DFT results

HSE06-D3//r2SCAN+rVV10 predicts that W(NtBu)2(NMe2)2 adsorbed on Si(110), with one H on each top Si atom (coverage 0.60 per nm², intact) (remark: not checked against measurements) has a binding energy to the surface (negative if bound) of -0.80 eV.
optB88-vdW//rev-vdW-DF2 predicts that H2 adsorbed on Si-terminated PtSi(011) (axes b < a < c) (remark: the same calculation in rev-vdW-DF2 missed its lab check) has a ΔE_ads (negative for stable adsorption) of -0.07 eV.
r2SCAN+rVV10 predicts that the HF adsorption complex on clean Re(0001) (coverage 0.95 per nm², intact) (remark: this method missed its lab check) has a binding energy to the surface (negative if bound) of -0.33 eV.
optB88-vdW//rev-vdW-DF2 predicts that adsorbed RuO3 on Ru(10-15) (remark: the same calculation in rev-vdW-DF2 missed its lab check) has a ΔE_ads (negative for stable adsorption) of -6.30 eV and an E_f [reference phases: Ru(s), H2O(g), H2(g)] of -0.55 eV.
rev-vdW-DF2//r2SCAN+rVV10 gives imidazole adsorbed on amorphous HfO2 with 6.7 OH per nm² (coverage 0.84 per nm², intact) (remark: not checked against measurements; one small patch, and a learned potential made the glass) a binding energy to the surface (negative if bound) of -1.34 eV.
r2SCAN+rVV10 gives NH3 adsorbed on an amorphous Si2N2O surface terminated with 1.7 NH2, 3.4 OH and 3.4 NH groups per nm² (coverage 0.85 per nm², intact) (remark: not checked against measurements; one small patch, and a learned potential made the glass; the surface is metastable, as it has a lower form) a binding energy to the surface (negative if bound) of -0.74 eV.
CCSD(T)-corrected RPA+rSE//r2SCAN+rVV10 predicts that H2O adsorbed on β-Si3N4(10-10) with 4.5 NH2 and 4.5 NH per nm² (coverage 0.76 per nm², intact) (remark: not checked against measurements) has a binding energy to the surface (negative if bound) of -0.51 eV.
r2SCAN+rVV10 gives TiI4 adsorbed on the hydroxylated α-Al2O3 (0001) surface (15.3 bridging OH nm⁻²) (coverage 0.73 per nm², intact) (remark: not checked against measurements) a binding energy to the surface (negative if bound) of -1.63 eV.
rev-vdW-DF2 gives CH3CH2CH3 adsorbed on the (10-12) facet of NbSi2 with Si as the terminating layer (remark: this method missed its lab check) a ΔE_ads (negative for stable adsorption) of -0.32 eV and an E_f (vs. CH4(g), H2(g)) of 1.02 eV.
rev-vdW-DF2 gives adsorbed BBr3 on Mo(110) (remark: this method missed its lab check; some starts fell apart, so it may be short-lived) a ΔE_ads (negative for stable adsorption) of -0.85 eV and an energy of formation from HBr(g), BH3(g) and H2(g) of -2.94 eV.
RPA+rSE@PBEsol//r2SCAN+rVV10 predicts that GaMe3 adsorbed on α-quartz SiO2(0001) with 9.7 geminal silanols per nm² (coverage 0.70 per nm², intact) (remark: not checked against measurements) has a binding energy to the surface (negative if bound) of -0.63 eV.
ωB97M-V//r2SCAN+rVV10 gives In(acac)3 adsorbed on bare wurtzite ZnO(10-10) (coverage 0.54 per nm², intact) (remark: not checked against measurements; partly dissociated, with a bond stretched by over 18%) a binding energy to the surface (negative if bound) of -4.26 eV.
r2SCAN+rVV10 predicts that B2H6 adsorbed on the chlorine-terminated Si0.5Ge0.5(100) surface with a (2×1) dimer reconstruction and a single Cl on each dimer atom (coverage 0.82 per nm², intact) (remark: not checked against measurements; one random arrangement of the alloy) has a binding energy to the surface (negative if bound) of -0.19 eV.
rev-vdW-DF2 predicts that Ti(CH3)2Cp2 adsorbed on Al-terminated Al3Ti(110) (remark: this method missed its lab check; some starts fell apart, so it may be short-lived) has a ΔE_ads (negative for stable adsorption) of -0.65 eV and an E_f [reference phases: Ti(s), CH4(g), H2(g)] of 10.80 eV.
rev-vdW-DF2//r2SCAN+rVV10 predicts that HfCl4 adsorbed on 4H-SiC(0001), with one OH on each top Si atom (coverage 1.02 per nm², intact) (remark: not checked against measurements; an idealized termination) has a binding energy to the surface (negative if bound) of -0.36 eV.
RPA@PBEsol//r2SCAN+rVV10 gives H2S on GaN(0001) with 75% of top Ga sites capped by OH and 25% by H2O (coverage 0.95 per nm², intact) (remark: not checked against measurements; the slab has an unscreened polarization field; the surface is metastable, as it has a lower form) a binding energy to the surface (negative if bound) of -0.20 eV.
rev-vdW-DF2 gives C6H6 adsorbed on the silicon-terminated (112) face of tetragonal MoSi2 already carrying 16.9 silicon adatoms per square nanometer (1.24 nm² cell) (remark: this method missed its lab check on clean surfaces; the surface itself rearranges; the layer rearranges into a lower form than its reference; the layer has a lower arrangement that the search missed) a ΔE_ads (negative for stable adsorption) of -0.79 eV and a shift in adsorption energy vs. the clean surface (positive if weaker) of 0.08 eV.
RPBE//rev-vdW-DF2 predicts that SiI3OC(CH3)(CHC(CH3)(O)) adsorbed on Ni/Si-terminated NiSi(111) (remark: the same calculation in rev-vdW-DF2 missed its lab check; a lower, chelated state may have been missed) has a ΔE_ads (negative for stable adsorption) of -0.25 eV and an E_form relative to CH4, H2O, SiH4, HI and H2 gases of 4.18 eV.
rev-vdW-DF2 gives COF2 adsorbed on bare Cu(111) (coverage 1.14 per nm², intact) (remark: the same calculation in r2SCAN+rVV10 missed its lab check) a binding energy to the surface (negative if bound) of -0.17 eV.
RPBE//rev-vdW-DF2 predicts that Ni(iPr-amd)2 adsorbed on Al/Ni-terminated NiAl(110) precovered with 21.9 Ni per nm² (1.64 nm² cell, iPr-amd: N,N'-diisopropylacetamidinate) (remark: the same calculation in rev-vdW-DF2 missed its lab check on clean surfaces; may include the slab's own magnetism) has a ΔE_ads (negative for stable adsorption) of -0.48 eV.
ωB97M-V//r2SCAN+rVV10 predicts that BF3 adsorbed on hydroxylated rutile SnO2(110), with 4.7 terminal OH and 4.7 bridging OH per nm² (coverage 0.78 per nm², intact) (remark: not checked against measurements; depends on the slab's thickness; a bond of the surface opens) has a binding energy to the surface (negative if bound) of -1.34 eV.
vdW-DF2 predicts that the NH2 adsorption complex on clean Rh(111) (coverage 1.01 per nm², intact) (remark: the same calculation in r2SCAN+rVV10 missed its lab check) has a binding energy to the surface (negative if bound) of -2.49 eV.
r2SCAN+rVV10//rev-vdW-DF2 gives CH3 on the Co/Si-terminated (100) surface of CoSi at an initial O coverage of 7.7 atoms nm⁻² (1.17 nm² cell) (remark: the same calculation in rev-vdW-DF2 missed its lab check on clean surfaces; the surface itself rearranges; the energy of spin polarization is rev-vdW-DF2's; the layer rearranges into a lower form than its reference; the layer has a lower arrangement that the search missed; the slab's lower magnetic state isn't used) a ΔE_ads (negative for stable adsorption) of -2.79 eV and a shift in adsorption energy vs. the clean surface (positive if weaker) of -0.52 eV.
rev-vdW-DF2 predicts that atomic Br adsorbed on Si-terminated C54-TiSi2(111) precovered with 8.8 Br per nm² (1.36 nm² cell) (remark: this method missed its lab check on clean surfaces; the surface itself rearranges; the layer has a lower arrangement that the search missed; the search may have missed a lower arrangement of the layer; may include a further rebuilding of the surface; the layer is metastable) has a ΔE_ads (negative for stable adsorption) of -2.72 eV and a shift in adsorption energy vs. the clean surface (positive if weaker) of 0.14 eV.